Relaxed structures from a DFT study of these cases:
- dicarbonyl(methylcyclopentadienyl)(nitrosyl)molybdenum adsorbed on a full inhibitor layer of aniline (bound by aniline → C6H6N* + ½ H2; 2.6 per nm²) on bare Mo(110)
- the reaction Mo(MeCp)(CO)2(NO) → O* + C8H7MoNO2* (Mo(MeCp)(CO)2(NO) = dicarbonyl(methylcyclopentadienyl)(nitrosyl)molybdenum) at a full inhibitor layer of aniline (bound by aniline → C6H6N* + ½ H2; 2.6 per nm²) on bare Mo(110)
- the reaction [C6H5N]H* + Mo(MeCp)(CO)2(NO) → [C6H5N]Mo(CO)2(NO)* + MeCpH (Mo(MeCp)(CO)2(NO) = dicarbonyl(methylcyclopentadienyl)(nitrosyl)molybdenum) at a full inhibitor layer of aniline (bound by aniline → C6H6N* + ½ H2; 2.6 per nm²) on bare Mo(110)
- dicarbonyl(methylcyclopentadienyl)(nitrosyl)molybdenum adsorbed on a full inhibitor layer of aniline (bound by aniline → C6H6N* + ½ H2; 2.6 per nm²), less one molecule per cell, on bare Mo(110)
- the reaction Mo(MeCp)(CO)2(NO) → O* + C8H7MoNO2* (Mo(MeCp)(CO)2(NO) = dicarbonyl(methylcyclopentadienyl)(nitrosyl)molybdenum) at a full inhibitor layer of aniline (bound by aniline → C6H6N* + ½ H2; 2.6 per nm²), less one molecule per cell, on bare Mo(110)

They can include metastable forms and reference structures, such as a clean host or a free molecule. Learned potentials proposed many of the starting structures, and made any amorphous part.

A slab (C26H25Mo89N4O3), relaxed in r2SCAN+rVV10 with the first 44 atoms held:
147
Lattice="12.9631 0 0 -6.1003 11.8623 0 0 0 27.5" pbc="T T F"
Mo 6.482 0 6
Mo 9.15 0.539 6
Mo 11.819 1.078 6
Mo 1.525 1.618 6
Mo 4.194 2.157 6
Mo 6.863 2.696 6
Mo 9.532 3.235 6
Mo -0.762 3.774 6
Mo 1.906 4.314 6
Mo 4.575 4.853 6
Mo 7.244 5.392 6
Mo -3.05 5.931 6
Mo -0.381 6.47 6
Mo 2.288 7.01 6
Mo 4.957 7.549 6
Mo 7.625 8.088 6
Mo -2.669 8.627 6
Mo 0 9.166 6
Mo 2.669 9.706 6
Mo 5.338 10.245 6
Mo -4.957 10.784 6
Mo -2.288 11.323 6
Mo 0 0 8.223
Mo 2.669 0.539 8.223
Mo 5.338 1.078 8.223
Mo 8.007 1.618 8.223
Mo 10.676 2.157 8.223
Mo 0.381 2.696 8.223
Mo 3.05 3.235 8.223
Mo 5.719 3.774 8.223
Mo 8.388 4.314 8.223
Mo -1.906 4.853 8.223
Mo 0.763 5.392 8.223
Mo 3.431 5.931 8.223
Mo 6.1 6.47 8.223
Mo 8.769 7.01 8.223
Mo -1.525 7.549 8.223
Mo 1.144 8.088 8.223
Mo 3.813 8.627 8.223
Mo 6.482 9.166 8.223
Mo -3.813 9.706 8.223
Mo -1.144 10.245 8.223
Mo 1.525 10.784 8.223
Mo 4.194 11.323 8.223
Mo 6.494 0.049 10.436
Mo 1.522 1.561 10.392
Mo 6.886 2.713 10.397
Mo -0.771 3.794 10.442
Mo 4.571 4.853 10.411
Mo 7.227 5.416 10.445
Mo 2.284 6.998 10.432
Mo 4.947 7.552 10.392
Mo -0.012 9.159 10.44
Mo -4.968 10.751 10.442
Mo 9.164 0.538 10.509
Mo 11.806 1.045 10.451
Mo 4.179 2.163 10.453
Mo 9.556 3.242 10.471
Mo 1.906 4.302 10.456
Mo -3.038 5.945 10.49
Mo -0.375 6.444 10.498
Mo 7.623 8.093 10.472
Mo -2.666 8.595 10.483
Mo 2.638 9.728 10.466
Mo 5.311 10.238 10.469
Mo -2.288 11.318 10.492
Mo 0.466 2.643 12.443
Mo 8.381 4.246 12.549
Mo 2.665 0.499 12.627
Mo 2.974 3.268 12.551
Mo 5.615 3.78 12.617
Mo 3.378 5.955 12.594
Mo 6.095 6.421 12.57
Mo 3.881 8.564 12.619
Mo 1.547 10.795 12.603
Mo 6.893 11.771 12.635
Mo 5.392 1.193 12.655
Mo 8.01 1.7 12.734
Mo 10.766 2.057 12.711
Mo -1.589 7.612 12.745
Mo 1.101 8.134 12.653
Mo 6.456 9.127 12.677
Mo -3.837 9.602 12.715
Mo -1.07 10.417 12.666
Mo -1.868 4.844 12.798
Mo 0.813 5.496 12.786
Mo 8.681 6.883 12.791
Mo 4.129 11.338 12.769
O 4.222 0.062 13.848
N -2.091 9.264 13.856
N -0.225 4.417 14.333
N 7.272 5.795 14.306
C 8.005 8.646 14.345
C -2.732 6.451 14.37
N 2.651 10.628 14.414
C 7.032 4.381 14.49
C 1.034 2.334 14.605
C -0.238 3.016 14.568
C 2.551 9.209 14.597
C 1.01 0.866 14.687
C 8.138 3.427 14.688
C 3.756 7.047 14.706
O 6.787 8.848 14.742
C 11.485 0.884 14.84
C 6.515 1.565 14.825
C 11.465 2.33 14.829
C 5.429 2.527 14.792
C 5.698 3.94 14.802
O -2.53 5.265 14.832
C 2.496 6.313 14.793
C 1.259 7.093 14.842
C 1.293 8.536 14.836
C 3.783 8.498 14.787
C 12.745 0.169 14.882
C 7.869 2.03 14.943
H 1.889 2.88 15.015
H 1.913 0.373 15.053
H 9.061 3.843 15.073
H -0.669 4.918 15.104
H 4.634 6.564 15.124
Mo -3.158 8.249 15.114
H 6.287 0.578 15.212
H 4.468 2.199 15.173
H 4.985 4.623 15.242
H 7.407 6.304 15.18
H 0.445 9.099 15.212
H 2.395 11.174 15.236
H 10.646 0.373 15.307
H 0.402 6.645 15.332
H 4.615 9.002 15.262
H 6.665 11.029 15.296
H 10.703 2.862 15.391
H 2.507 5.391 15.366
H 8.577 1.472 15.546
H -1.877 10.378 16.818
H 6.71 7.82 16.883
H -0.805 7.912 17.011
C -2.416 9.459 16.993
C -1.855 8.158 17.071
C -3.826 9.331 17.103
H -4.543 10.138 17.062
C -2.927 7.233 17.242
H -2.829 6.16 17.314
C 8.816 7.951 17.285
H 7.457 6.3 17.423
C 7.459 7.385 17.547
H 7.155 7.594 18.577
